- CsLi2BaCl5 in P4/mmm: r2SCAN+rVV10 nearest-neighbour bond length d(Li–Cl) 2.30 angstrom, nearest-neighbour bond length d(Ba–Cl) 3.13 angstrom, nearest-neighbour bond length d(Cs–Cl) 3.53 angstrom